Calculated properties

Within GGA-PBEsol, a neutral V$_{Ba}$ center in PdBaP (space group #187) (24-atom supercell, referenced to the pure elements) is found to have an energy of formation of 4.26 eV.
Ge7Si9 (space group Cm) was studied in MS2, where its theoretical maximum bandgap in the neighbourhood of the Fermi energy equals 0.866 eV and its theoretical occupied-unoccupied gap equals 0.866 eV.
The (110) surface of Nb2WMo (space group F-43m) (9.0 Å film) was studied in r²SCAN (remark: doubtful), where its average DOS within approximately ±0.2 eV of the Fermi level equals 0.848 states/eV per atom.
MnKTe$_{2}$ (100) (space group #119) (10.7 Å thick layer) was studied in vdW-DF-C09 (remark: doubtful: it includes the strain energy of another functional's geometry), where its γ$_{surf}$ equals 0.55 J m⁻².
V2Se3 (space group P-1) was studied in r²SCAN (remark: not the ground state), where its magnetic moment equals 0.80 Bohr magnetons per atom.
An As$_{Ge}$ center in Y$_{5}$Ge$_{3}$C (space group #193) (1 of 12 replaced) was studied in HSE, where its average DOS within approximately ±0.4 eV of the Fermi level equals 0.372 states/eV per atom.
The (110) surface of MgAgCuIn (space group F-43m) (9.2 Å film) was studied in HSE, where its theoretical band gap equals 0.00 eV.
Ni$_{4}$Ti (space group #87) was studied in SevenNet-l3i5 (machine-learned potential), where its incompressibility equals 199 GPa.
Within GGA-PBEsol, NiY$_{6}$Ge$_{2}$ (space group #189) is found to have a Debye temperature from elastic constants of 255.7 K.
Within OFR2, a neutral V$_{Nb}$ center in AlNb$_{4}$B (space group #124) (24-atom supercell, referenced to the pure elements) (remark: doubtful: it includes the strain energy of another functional's geometry) is found to have an energy of formation of 4.05 eV.
Within GGA-PBEsol, ordered Cd$_{0.25}$Zn$_{0.75}$Se$_{0.75}$Te$_{0.25}$ (space group #156) is found to have a C$_{44}$ of 17.43 GPa, a Poisson's ratio (Voigt–Reuss–Hill average) of 0.331, a polycrystalline longitudinal sound velocity of 3.865 km s⁻¹, a transverse wave speed c$_{T}$ in a polycrystalline solid of 1.944 km s⁻¹ and a Debye temperature from elastic constants of 221.8 K.
CsRbMgMnF6 (space group Pmmm) was studied in PBEsol+U (remark: doubtful: it includes the strain energy of another functional's geometry), where its alloy formation enthalpy from the P4/mmm parent compounds Rb$_{2}$MgMnF$_{6}$ and Cs$_{2}$MgMnF$_{6}$ equals 1.144 meV atom⁻¹.
A neutral Au vacancy (next to 8 Au, 2 Mg and 2 Zr) in MgZrAu6 (space group C2/m) (32-atom cell) was studied in HSE, where its average DOS within approximately ±0.4 eV of the Fermi level equals 0.309 states/eV per atom.
Within GGA-PBEsol, RbBaHgBi (space group F-43m) is found to have a theoretical maximum bandgap in the neighbourhood of the Fermi energy of 0.614 eV and a theoretical occupied-unoccupied gap of 0.614 eV.
ordered In$_{0.5}$Al$_{0.5}$Bi (110) (space group #122) (4.6 Å thick layer) was studied in GGA-PBEsol, where its γ$_{surf}$ equals 0.35 J m⁻².
AgTaHf (110) (space group #129) (14.4 Å thick layer) was studied in r2SCAN+D3(BJ), where its average DOS within approximately ±0.2 eV of the Fermi level equals 0.829 states/eV per atom.
Within HSE, HgFr$_{2}$F$_{2}$Cl$_{2}$ (001) (space group #139) (8.0 Å thick layer) is found to have a CBM depth below vacuum of 2.36 eV.
A neutral V$_{Pd}$ center (site 2 of 5) in Sn$_{3}$AuPd$_{12}$ (space group #123) (32-atom supercell, referenced to the pure elements) was studied in r2SCAN+SOC (remark: doubtful: it includes the strain energy of another functional's geometry), where its energy of formation equals 1.20 eV.
Within MACE-MPA-0 (machine-learned potential), a neutral Sn$_{S}$ center (next to 1 Cd and 5 Pb) in SnCdPb$_{6}$S$_{8}$ (space group #10) (32-atom supercell, referenced to the pure elements) is found to have an energy of formation of 2.25 eV.
Sn$_{2}$Au$_{2}$CuAg (space group #71) was studied in rev-vdW-DF2 (remark: doubtful: it relaxed to a cell whose proportions differ from the given one's by over 8%), where its formation energy from the elements equals -0.04 eV/atom.
Within r2SCAN+D3(BJ), V$_{3}$TiO$_{6}$ (space group #160) is found to have an average DOS within approximately ±0.4 eV of the Fermi level of 0.385 states/eV per atom.
Within DFT-LDA, a (001) film of NiPd$_{4}$ (thickness ≈ 9 Å, indexed as {100} in the underlying cubic cell) is found to have an average DOS within approximately ±0.2 eV of the Fermi level of 1.738 states/eV per atom, a spin polarization near E$_{F}$ of -34.25 % and a highest spin moment of any atom of 0.850 μB.
A sheet of Mo4TeSe2S5 was studied in HSE, where its mean nearest-neighbor separation equals 2.431 Å, its thickness t measured between outermost atomic centres equals 3.628 Å, its lattice parameter a equals 6.435 Å, its b lattice parameter equals 11.13 Å, its avg. distance from S to its 3 NNs equals 2.388 Å and its avg. distance from Te to its 3 NNs equals 2.692 Å.
A neutral Pd$_{Ti}$ center (next to 6 Al, 4 Pd and 4 Ti) in Al$_{2}$Pd$_{2}$Ti$_{3}$ (space group #166) (28-atom host supercell) was studied in r2SCAN+D3(BJ), where its average DOS within approximately ±0.4 eV of the Fermi level equals 0.556 states/eV per atom, its spin polarization near E$_{F}$ equals 17.35 %, its net μ$_{spin}$ per cell equals 12.15 μB and its highest spin moment of any atom equals 1.212 μB.